{"compound": "monolayer of MoS2, then modified (S replaced by Cl: 2.9 per nm²)", "system": "recoil ejection of Mo from the surface, kick along the outward normal to the Mo atom, which has 4 Mo-S and 2 Mo-Cl bonds to the surface and lies 1.90 Å below the highest atom, 1.40 nm² cell at 0 K, one trajectory after a recoil of 12.14 eV, the departing fragment being the kicked atoms with any ligands that hung on them, less any that have broken away", "method": "r2SCAN molecular dynamics", "surface-ward force on the departing fragment at 10.57 fs [eV/Å]": 9.47, "surface-ward force on the departing fragment at 24.7 fs [eV/Å]": 7.73, "surface-ward force on the departing fragment at 45.03 fs [eV/Å]": 1.48, "surface-ward force on the departing fragment at 69.27 fs [eV/Å]": 0.24, "surface-ward force on the departing fragment at 94.61 fs [eV/Å]": -0.61, "surface-ward force on the departing fragment at 115.48 fs [eV/Å]": 0.79}
{"compound": "clean hexagonal La2O3(0001)", "system": "F atom (bonded to 3 La of the surface) of reacted SF6 (split into F4S (on La) and 2 × F (on La)), coverage 0.83 per nm²", "method": "r2SCAN ΔSCF on r2SCAN+rVV10 geometries", "remark": "its lab check passed, but had no case like this; other products may be lower; a little less sure, as it converged slowly", "F 1s BE (vs. E_vac of the adsorbate-free surface, one-point calibration to experiment) [eV]": 688.16}
{"compound": "pristine C54 TiSi2(001)", "system": "N atom (in C6H18HfN3; bonded to 2 C and Hf, and to Ti of the surface; one of 2 alike) of reacted HfCp(NMe2)3 (split into C6H18HfN3 (on Si and Ti) and C5H5 (on Ti)), coverage 0.64 per nm²", "method": "RPBE ΔSCF on r2SCAN+rVV10 geometries", "remark": "not checked against measurements; the thin slab distorts; the surface is metastable, as it has a lower form; other products may be lower", "core-level N 1s binding-energy shift (relative to N bonded to 2 C and Hf in gaseous HfCp(NMe2)3, a mean over 3 such atoms, after adding the adsorbate-free surface's work function) [eV]": -0.77}
{"compound": "cubic Sc2O3", "system": "Al–F defect pair (AlSc–FO), in its lowest form at each charge", "method": "DD-r2SCAN", "remark": "not checked against measurements", "relaxation volume in charge state 0 [Å³]": -5.8}
{"compound": "AlN(10-10), with one F on each top Al and one H on each top N", "system": "etch step *Al + *NH2 + HBr(g) → *Al-Br + NH3(g) (HBr turning NH2 into NH3; once the site has reacted with 1 HBr), 0.93 nm² cell", "method": "r2SCAN+rVV10", "remark": "the reference surface relaxed to a lower form; the saddle covers only a later part of the step", "barrier ZPE correction (referenced to the adsorbed initial state) [eV]": 0.05, "ZPE correction to ETS (referenced to the separated reactants) [eV]": 0.08}
{"compound": "CuCl2 (001)", "system": "reaction Cu(SMe2)* + 2 Cl* → Cu vacancy + CuCl2(SMe2)(g) at a top Cu atom (originally bonded to 4 Cl), 1.67 nm² cell", "method": "r2SCAN+rVV10", "remark": "not checked against measurements; a lower magnetic state may exist; a state may be metastable", "E_des of the etch product [eV]": 2.44}
{"compound": "a 4-atom Au cluster on bare NiAl(110)", "system": "lowest flat-lying form", "method": "r2SCAN+rVV10", "shortest Au-Au distance in the cluster [Å]": 2.81, "shortest distance to a surface Ni atom [Å]": 2.50, "Q_Bader of the cluster [e]": -2.52, "Hirshfeld net spin population N↑ − N↓ of the cluster [μB]": 0.0, "adhesion energy from a single-point free-cluster reference at the supported geometry (positive if bound) [eV]": 9.34}
{"compound": "4H-SiC(0001), with one H on each top Si atom", "system": "recoil ejection of SiH from the surface, kick 25° from the outward normal at a random open azimuth to the group SiH as a whole, which has 3 Si-C bonds to the surface and whose Si lies 1.49 Å below the highest atom, 0.98 nm² cell at 0 K", "method": "RPBE on r2SCAN geometries", "remark": "not checked against measurements", "energy required to fully detach neutral SiH without re-optimisation of either fragment [eV]": 9.41}